First-principles data

## NaCl-type magnesium selenide, pressure: 3 GPa
PBE0 results
calculated smallest direct gap: 4.538 eV
expt.: MgSe (zinc blende, F-43m) at ambient pressure: band gap = 4.05 eV (300 K)

## Al₂Rh (Cmcm)
PET-OMat-S (machine-learned potential) results
energy of formation: -0.75 eV per atom

## Nb3VAu2 (P1)
r2SCAN+D3(BJ)-ATM+SOC results
remark: doubtful: it includes the strain energy of another functional's geometry
energy of mixing from V2Au and Nb2Au in the C2/m structure: 25.78 meV/atom

## dititanium trioxide (Ti₂O₃) (Immm)
HSE06 hybrid DFT results
density of states within about 0.2 eV of the Fermi level: 0.312 states/eV per atom

## Ag₂MgGeSe₄ (I-4), -0.8% axial strain in the [100] direction
r2SCAN meta-GGA results
volume: 25.8 Å³ per atom

## Nb5Mo3 (P4/mmm), -2% biaxial strain in the (100) plane
r2SCAN+D3(BJ)-ATM results
volume: 16.4 Å³ per atom

## YScC (P2/m), +1.6% uniaxial strain along [010]
PET-OMat-S (machine-learned potential) results
energy relative to the unstrained cell: 2.085 meV/atom
uniaxial stress, positive in tension: 2.005 GPa

## Sn₂Au (Pnnm), (010) biaxial strain, ε = +1.5%
r2SCAN meta-GGA results
density of states within about 0.2 eV of the Fermi level: 0.420 states/eV per atom
mean in-plane stress, positive in tension: 0.866 GPa